| Formula | Space group | Method | Result |
|---|---|---|---|
| Sr2InO3I | P4/nmm | the RPA on formation and cohesion (on r2SCAN's orbitals) | cohesive energy E_coh from ACFDT-RPA 4.42 eV atom⁻¹; RPA energy of formation ΔEf -2.41 eV atom⁻¹ |
| YRhSb | P63mc | the RPA on formation and cohesion (on r2SCAN's orbitals) | cohesive energy E_coh from ACFDT-RPA 5.27 eV atom⁻¹; RPA energy of formation ΔEf -1.05 eV atom⁻¹ |
| Na2FeOsO6 | P21/c | the RPA on formation and cohesion (on r2SCAN's orbitals) | cohesive energy E_coh from ACFDT-RPA 4.42 eV atom⁻¹ |
| (C6H16O3N2)Cl2·H2O | P1 | the RPA on formation and cohesion (on r2SCAN's orbitals) | cohesive energy E_coh from ACFDT-RPA 3.84 eV atom⁻¹; RPA energy of formation ΔEf -0.53 eV atom⁻¹ |